With r2SCAN meta-GGA, we obtain for Fe hopping between interstitial positions in β-Si3N4 (path: the lowest for long-range travel along one line, charge 0) (remark: the supercell may bias an open shell's anisotropy; not checked against measurements) a lowest principal value of the elastic dipole difference, saddle point minus orientation-averaged ground state (positive = expansive) of 0.2 eV, an intermediate principal value of the saddle-point elastic dipole tensor relative to the orientation-averaged ground state (positive = expansive) of 2.1 eV and a largest principal value of the saddle-point elastic dipole tensor relative to the orientationally averaged ground-state dipole tensor (positive for lattice expansion) of 4.9 eV.
Calculations on Ge hopping between interstitial positions in B1 MgO (path: the lowest for long-range travel, charge +2) with GGA-PBEsol (remark: not checked against measurements) yield a lowest principal value of the elastic dipole difference, saddle point minus orientation-averaged ground state (positive = expansive) of -8.6 eV, an intermediate principal value of the saddle-point elastic dipole tensor relative to the orientation-averaged ground state (positive = expansive) of 6.3 eV and a largest principal value of the saddle-point elastic dipole tensor relative to the orientationally averaged ground-state dipole tensor (positive for lattice expansion) of 13.3 eV.
With GGA-PBEsol, we obtain for Ar hopping between interstitial positions in α-Ge (path: the lowest for long-range travel, charge 0) (remark: the same calculation in r2SCAN missed its lab check) a lowest principal value of the elastic dipole difference, saddle point minus orientation-averaged ground state (positive = expansive) of -10.8 eV, an intermediate principal value of the saddle-point elastic dipole tensor relative to the orientation-averaged ground state (positive = expansive) of 7.2 eV and a largest principal value of the saddle-point elastic dipole tensor relative to the orientationally averaged ground-state dipole tensor (positive for lattice expansion) of 7.2 eV.
Calculations on Be hopping between interstitial positions in c-In2O3 (path: the lowest for long-range travel, charge +2) with GGA-PBEsol (remark: a rival form or path lies close; not checked against measurements) yield a lowest principal value of the elastic dipole difference, saddle point minus orientation-averaged ground state (positive = expansive) of -13.6 eV, an intermediate principal value of the saddle-point elastic dipole tensor relative to the orientation-averaged ground state (positive = expansive) of -3.4 eV and a largest principal value of the saddle-point elastic dipole tensor relative to the orientationally averaged ground-state dipole tensor (positive for lattice expansion) of 0.3 eV.
With RPBE, we obtain for B hopping between interstitial positions in bcc Nb (path: the lowest for long-range travel) (remark: an unconfirmed saddle; the same calculation in PBEsol missed its lab check) a lowest principal value of the elastic dipole difference, saddle point minus orientation-averaged ground state (positive = expansive) of -6.6 eV, an intermediate principal value of the saddle-point elastic dipole tensor relative to the orientation-averaged ground state (positive = expansive) of 3.8 eV and a largest principal value of the saddle-point elastic dipole tensor relative to the orientationally averaged ground-state dipole tensor (positive for lattice expansion) of 3.8 eV.
Calculations on K hopping between interstitial positions in wurtzite ZnO [P63mc] (path: the lowest for long-range travel within one plane, charge +1) with GGA-PBEsol (remark: a rival form or path lies close; not checked against measurements) yield a lowest principal value of the elastic dipole difference, saddle point minus orientation-averaged ground state (positive = expansive) of 1.7 eV, an intermediate principal value of the saddle-point elastic dipole tensor relative to the orientation-averaged ground state (positive = expansive) of 6.1 eV and a largest principal value of the saddle-point elastic dipole tensor relative to the orientationally averaged ground-state dipole tensor (positive for lattice expansion) of 6.6 eV.
With RPBE, we obtain for F hopping between interstitial positions in α-Ti [P63/mmc] (path: the lowest for long-range travel) (remark: the same calculation in PBEsol missed its lab check) a lowest principal value of the elastic dipole difference, saddle point minus orientation-averaged ground state (positive = expansive) of 2.7 eV, an intermediate principal value of the saddle-point elastic dipole tensor relative to the orientation-averaged ground state (positive = expansive) of 4.0 eV and a largest principal value of the saddle-point elastic dipole tensor relative to the orientationally averaged ground-state dipole tensor (positive for lattice expansion) of 4.1 eV.
Calculations on Fe migration by the interstitial mechanism in HfO2 [Pca21] (path: the lowest for long-range travel along one line, charge 0) with r2SCAN meta-GGA (remark: the supercell may bias an open shell's anisotropy; not checked against measurements) yield a lowest principal value of the elastic dipole difference, saddle point minus orientation-averaged ground state (positive = expansive) of -4.9 eV, an intermediate principal value of the saddle-point elastic dipole tensor relative to the orientation-averaged ground state (positive = expansive) of -1.6 eV and a largest principal value of the saddle-point elastic dipole tensor relative to the orientationally averaged ground-state dipole tensor (positive for lattice expansion) of 14.2 eV.
With HSE06 hybrid DFT, we obtain for Ru hopping between interstitial positions in α-Al2O3 (path: the lowest for long-range travel along one line, charge +2) (remark: not checked against measurements) a lowest principal value of the elastic dipole difference, saddle point minus orientation-averaged ground state (positive = expansive) of 3.3 eV, an intermediate principal value of the saddle-point elastic dipole tensor relative to the orientation-averaged ground state (positive = expansive) of 11.6 eV and a largest principal value of the saddle-point elastic dipole tensor relative to the orientationally averaged ground-state dipole tensor (positive for lattice expansion) of 14.9 eV.
With GGA-PBEsol, we obtain for Mg migration by the interstitial mechanism in zinc-blende GaP [F-43m] (path: the lowest for long-range travel, charge +2) (remark: not checked against measurements) a lowest principal value of the elastic dipole difference, saddle point minus orientation-averaged ground state (positive = expansive) of -2.5 eV, an intermediate principal value of the saddle-point elastic dipole tensor relative to the orientation-averaged ground state (positive = expansive) of 3.5 eV and a largest principal value of the saddle-point elastic dipole tensor relative to the orientationally averaged ground-state dipole tensor (positive for lattice expansion) of 3.5 eV.
With GGA-PBEsol, we obtain for Mn migration by the interstitial mechanism in 4H-SiC [P63mc] (path: the lowest for long-range travel within one plane, charge +2) (remark: the supercell may bias an open shell's anisotropy; not checked against measurements) a lowest principal value of the elastic dipole difference, saddle point minus orientation-averaged ground state (positive = expansive) of -3.4 eV, an intermediate principal value of the saddle-point elastic dipole tensor relative to the orientation-averaged ground state (positive = expansive) of 1.6 eV and a largest principal value of the saddle-point elastic dipole tensor relative to the orientationally averaged ground-state dipole tensor (positive for lattice expansion) of 12.2 eV.
With HSE06 hybrid DFT, we obtain for Ge hopping between interstitial positions in ordered Hf0.5Zr0.5O2 [Pc] (an ordered alloy, path: the lowest for long-range travel along one line, charge 0) (remark: a rival form or path lies close; not checked against measurements) a lowest principal value of the elastic dipole difference, saddle point minus orientation-averaged ground state (positive = expansive) of -16.3 eV, an intermediate principal value of the saddle-point elastic dipole tensor relative to the orientation-averaged ground state (positive = expansive) of 7.5 eV and a largest principal value of the saddle-point elastic dipole tensor relative to the orientationally averaged ground-state dipole tensor (positive for lattice expansion) of 22.7 eV.
With GGA-PBEsol, we obtain for Ta hopping between interstitial positions in zincblende Si0.5Ge0.5 (an ordered alloy, path: the lowest for long-range travel, charge +1) (remark: not checked against measurements) a lowest principal value of the elastic dipole difference, saddle point minus orientation-averaged ground state (positive = expansive) of 5.1 eV, an intermediate principal value of the saddle-point elastic dipole tensor relative to the orientation-averaged ground state (positive = expansive) of 5.6 eV and a largest principal value of the saddle-point elastic dipole tensor relative to the orientationally averaged ground-state dipole tensor (positive for lattice expansion) of 12.0 eV.
Calculations on vacancy-mediated Si diffusion on the Y sublattice in cubic Y2O3 [Ia-3] (path: the lowest for long-range travel, charge -2) with r2SCAN meta-GGA (remark: a rival form or path lies close; not checked against measurements) yield a lowest principal value of the elastic dipole difference, saddle point minus orientation-averaged ground state (positive = expansive) of -20.3 eV, an intermediate principal value of the saddle-point elastic dipole tensor relative to the orientation-averaged ground state (positive = expansive) of -0.8 eV and a largest principal value of the saddle-point elastic dipole tensor relative to the orientationally averaged ground-state dipole tensor (positive for lattice expansion) of 1.6 eV.
With GGA-PBEsol, we obtain for Pt hopping between interstitial positions in wurtzite GaN [P63mc] (path: the lowest for long-range travel within one plane, charge 0) (remark: not checked against measurements) a lowest principal value of the elastic dipole difference, saddle point minus orientation-averaged ground state (positive = expansive) of -5.0 eV, an intermediate principal value of the saddle-point elastic dipole tensor relative to the orientation-averaged ground state (positive = expansive) of -0.6 eV and a largest principal value of the saddle-point elastic dipole tensor relative to the orientationally averaged ground-state dipole tensor (positive for lattice expansion) of 8.9 eV.
Calculations on vacancy-mediated Cu diffusion on the Be sublattice in wurtzite BeO (path: the lowest for long-range travel within one plane, charge -2) with GGA-PBEsol (remark: a rival form or path lies close; the supercell may bias an open shell's anisotropy; not checked against measurements) yield a lowest principal value of the elastic dipole difference, saddle point minus orientation-averaged ground state (positive = expansive) of -5.0 eV, an intermediate principal value of the saddle-point elastic dipole tensor relative to the orientation-averaged ground state (positive = expansive) of -3.6 eV and a largest principal value of the saddle-point elastic dipole tensor relative to the orientationally averaged ground-state dipole tensor (positive for lattice expansion) of 7.8 eV.
Calculations on Zr hopping between interstitial positions in C [Fd-3m] (path: the lowest for long-range travel, charge 0) with GGA-PBEsol (remark: depends on the cell's size; the same calculation in r2SCAN missed its lab check) yield a lowest principal value of the elastic dipole difference, saddle point minus orientation-averaged ground state (positive = expansive) of -28.5 eV, an intermediate principal value of the saddle-point elastic dipole tensor relative to the orientation-averaged ground state (positive = expansive) of -23.6 eV and a largest principal value of the saddle-point elastic dipole tensor relative to the orientationally averaged ground-state dipole tensor (positive for lattice expansion) of 44.9 eV.
Calculations on vacancy-mediated B diffusion on the Ga sublattice in ZB GaAs (path: the lowest for long-range travel, charge -3) with r2SCAN meta-GGA (remark: this method missed its lab check) yield a lowest principal value of the elastic dipole difference, saddle point minus orientation-averaged ground state (positive = expansive) of 2.1 eV, an intermediate principal value of the saddle-point elastic dipole tensor relative to the orientation-averaged ground state (positive = expansive) of 4.1 eV and a largest principal value of the saddle-point elastic dipole tensor relative to the orientationally averaged ground-state dipole tensor (positive for lattice expansion) of 11.1 eV.
With GGA-PBEsol, we obtain for N migration by the interstitial mechanism in Mo [Im-3m] (path: the lowest for long-range travel) (remark: this method missed its lab check) a lowest principal value of the elastic dipole difference, saddle point minus orientation-averaged ground state (positive = expansive) of -2.2 eV, an intermediate principal value of the saddle-point elastic dipole tensor relative to the orientation-averaged ground state (positive = expansive) of 5.0 eV and a largest principal value of the saddle-point elastic dipole tensor relative to the orientationally averaged ground-state dipole tensor (positive for lattice expansion) of 5.0 eV.
With GGA-PBEsol, we obtain for O hopping between interstitial positions in MnP-type NiSi (path: the lowest for long-range travel along one line) (remark: a rival form or path lies close; not checked against measurements) a lowest principal value of the elastic dipole difference, saddle point minus orientation-averaged ground state (positive = expansive) of -5.8 eV, an intermediate principal value of the saddle-point elastic dipole tensor relative to the orientation-averaged ground state (positive = expansive) of -1.8 eV and a largest principal value of the saddle-point elastic dipole tensor relative to the orientationally averaged ground-state dipole tensor (positive for lattice expansion) of 6.7 eV.
Calculations on vacancy-mediated Ag diffusion on the W sublattice in body-centered cubic W (path: the lowest for long-range travel) with GGA-PBEsol (remark: this method missed its lab check) yield a lowest principal value of the elastic dipole difference, saddle point minus orientation-averaged ground state (positive = expansive) of -3.6 eV, an intermediate principal value of the saddle-point elastic dipole tensor relative to the orientation-averaged ground state (positive = expansive) of 2.7 eV and a largest principal value of the saddle-point elastic dipole tensor relative to the orientationally averaged ground-state dipole tensor (positive for lattice expansion) of 5.9 eV.
With HSE06 hybrid DFT, we obtain for vacancy-mediated Si diffusion on the Sn sublattice in rutile SnO2 (path: the lowest for long-range travel along one line, charge -4) (remark: a rival form or path lies close; not checked against measurements) a lowest principal value of the elastic dipole difference, saddle point minus orientation-averaged ground state (positive = expansive) of -10.5 eV, an intermediate principal value of the saddle-point elastic dipole tensor relative to the orientation-averaged ground state (positive = expansive) of 5.3 eV and a largest principal value of the saddle-point elastic dipole tensor relative to the orientationally averaged ground-state dipole tensor (positive for lattice expansion) of 12.0 eV.
Calculations on vacancy-mediated C diffusion on the N sublattice in wurtzite AlN [P63mc] (path: the lowest for long-range travel within one plane, charge 0) with HSE06 hybrid DFT (remark: a rival form or path lies close; not checked against measurements) yield a lowest principal value of the elastic dipole difference, saddle point minus orientation-averaged ground state (positive = expansive) of -0.8 eV, an intermediate principal value of the saddle-point elastic dipole tensor relative to the orientation-averaged ground state (positive = expansive) of 1.9 eV and a largest principal value of the saddle-point elastic dipole tensor relative to the orientationally averaged ground-state dipole tensor (positive for lattice expansion) of 18.4 eV.
With HSE06 hybrid DFT, we obtain for Li hopping between interstitial positions in CuAu-type In0.5Ga0.5As (an ordered alloy, path: the lowest for long-range travel within one plane, charge +1) (remark: a rival form or path lies close; not checked against measurements) a lowest principal value of the elastic dipole difference, saddle point minus orientation-averaged ground state (positive = expansive) of -0.5 eV, an intermediate principal value of the saddle-point elastic dipole tensor relative to the orientation-averaged ground state (positive = expansive) of 1.1 eV and a largest principal value of the saddle-point elastic dipole tensor relative to the orientationally averaged ground-state dipole tensor (positive for lattice expansion) of 2.0 eV.